According to r2SCAN, with polar phonons by Feynman's polaron, orthorhombic BaCaZnP<sub>2</sub> (space group Cmc2<sub>1</sub>) has a phonon-renormalised electron mass (Fröhlich polaron) of 0.391 m_e.
According to Boltzmann equation in PET-MAD, on a structure that the potential relaxed and DFT didn't, tetragonal KSrLaF<sub>6</sub> (space group I4mm) (temperature: 300) has a relative coherence contribution to the lattice thermal conductivity at 300 K (BTE, machine-learned potential) of 15 % and a 4-phonon scattering normalised by total scattering for heat-transporting modes at 300 K (phonon Boltzmann equation, MLFF) of 12 %.